DFT results

crystal, space group, case, theory, remark, result
"monoclinic ZrO2, space group P21/c, with Ti substituted on 12.5% of the cation sublattice", -, "on a (001) polar-phase template at -2% epitaxial strain, in its own energetically favored orientation, one Zr28Ti4O64 quasirandom configuration", HSE06 on r2SCAN+rVV10 geometries, not checked against measurements, calculated band gap (counting any defect levels) 4.72 eV
"In-Ga-Zn oxide (amorphous, 4:2:3 metal atomic ratio)", -, "Ga atom (bonded to 4 O; 2.98 Å from the defect) at interstitial H (charge -1; as a hydroxyl; nearest metals Ga at 2.4 Å, Zn at 2.6 Å, Zn at 2.8 Å, In at 2.9 Å and Ga at 3.0 Å)", r2SCAN, "not checked against measurements; a learned potential made the glass; metals trap two of the electrons, and in HSE06 such forms are almost never as stable as charge +1; without the cell's charged background, about 0.2 eV higher per unit of positive charge; with the core hole its sign may differ", initial-state Ga 1s binding-energy shift (relative to its element's mean in the defect-free film) 0.08 eV; initial-state Ga 1s binding-energy shift (relative to the same atom without the defect) 0.20 eV
P21/c monoclinic phase of ZrO2 with Mg dopants on 3.12% of cation sites and Ta co-dopants on 6.25%, -, "zero external stress, random alloy modelled by one Zr29Ta2MgO64 SQS", r2SCAN, not checked against measurements, shortest edge of the pseudocubic cell 5.137 Å; middle edge of the pseudocubic cell 5.207 Å; longest edge of the pseudocubic cell 5.321 Å
N(CH3)2 transfer from Al(N(CH3)2)3I* to the Al-terminated Al3Ti(110) surface to give Al(N(CH3)2)2I* and N(CH3)2*, -, -, optB88-vdW//rev-vdW-DF2, the same calculation in rev-vdW-DF2 missed its lab check, activation barrier from the adsorbed reactant 0.47 eV
clean α-Al2O3(0001) slab, -, "surface Al atom (bonded to 3 O, and to Cl of the adsorbate; 0.3 Å above the adsorbate-free surface's top heavy atom) beside intact adsorbed BCl3, adsorption density 0.73 nm⁻²", r2SCAN ΔSCF on r2SCAN+rVV10 geometries, "its lab check passed, but had no case like this; its calibration, in a metal, may not carry over; at best metastable, as a reacted form is lower; a bond of the surface opens", "core-level Al 2p3/2 binding energy (from the vacuum level of the adsorbate-free surface, calibrated to one measured line) 78.97 eV"
bulk ZnO (P63mc) in which scandium occupies 2.78% of the zinc positions (impurity density 1.2×10²¹ cm⁻³), -, "without spin-orbit coupling, periodic arrangement of neutral dopant atoms, undoped bulk r2SCAN cell dimensions", TASK on r2SCAN geometries, the same calculation in HSE06 missed its lab check, calculated change in the band gap on doping (between the host-like band edges) 0.007 eV
a regular In-O bond near the interface of amorphous Al2O3 on amorphous InGaZnO4, -, "2.0 Å into the amorphous InGaZnO4 from interface 1, total charge 0, reaction: In-O + NH3 → In-NH2 + H-O", HSE06 + transition-state theory with a kT/h prefactor, "one path at one site in one model; the bonds that change differ from those named; an end point may not be fully relaxed; more than one step, with one saddle converged; not checked against measurements", log10 of the zero-point-corrected forward rate per second (at 125 °C) 3.4; log10 of the zero-point-corrected forward rate per second (at 400 °C) 7.5
4H-silicon carbide, P6_3mc, "pair made of aluminum on the silicon site and the oxygen interstitial, 4H phase, q = -1, Si lattice site with 4 Si–C distances of 1.88–1.89 Å", r2SCAN, -, Bader charge of C (one atom 3.2 Å from the defect's centre) -2.75 e; Bader charge of Si (mean over 2 atoms 3.3 Å from the defect's centre) 2.74 e; Bader charge of C (mean over 2 atoms 3.4 Å from the defect's centre) -2.77 e; Bader charge of Si (one atom 3.9 Å from the defect's centre) 2.74 e
reaction Ni(iPr-dad)2* → Ni(CH3CH(CH3)NCHCNCH(CH3)CH3)(iPr-dad)* + H* on Si-terminated NiSi2(111), -, "iPr-dad: 1,4-diisopropyl-1,4-diazabutadiene", harmonic transition-state theory on r2SCAN+rVV10//rev-vdW-DF2, the same calculation in rev-vdW-DF2 missed its lab check on barriers, "log10 of the forward rate constant in s⁻¹ (200 °C) 0.9; log10 of the forward rate constant in s⁻¹ (300 °C) 2.9; log10 of the forward rate constant in s⁻¹ (400 °C) 4.4; log10 of the backward rate constant in s⁻¹ (300 °C, per site at unit coverages) -19.0; log10 of the reaction probability per collision from the gas (300 °C) -4.2"
Al self-diffusion along the Σ5 (001) twist grain boundary in fcc Al, -, -, RPBE, the same calculation in r2SCAN missed its lab check, activation energy including any defect formation (along [310]) 0.54 eV; activation energy including any defect formation (along [-130]) 0.56 eV; activation energy in the easiest direction minus the bulk's -0.71 eV
loss of one Hf atom from Hf(NCO) to give NCO in the gas phase, -, -, CCSD(T)//ωB97X-D3(BJ), not checked against measurements; an atom's spin-orbit lowering may be too small, bond dissociation energy at 0 K 5.32 eV
pseudomorphic Al on bare TiC(100), -, -, r2SCAN+rVV10, this method missed its lab check on wetting, "energy per atom to add monolayer 1 from the unstrained bulk metal (negative if it wets) -0.29 eV; energy per atom to add monolayer 2 from the unstrained bulk metal -0.12 eV; energy per atom to add monolayer 3 from the unstrained bulk metal 0.31 eV; change in surface energy from the first monolayer, against the bulk metal -0.50 J/m²; binding energy per atom of the first monolayer against free atoms (positive if bound) 4.03 eV"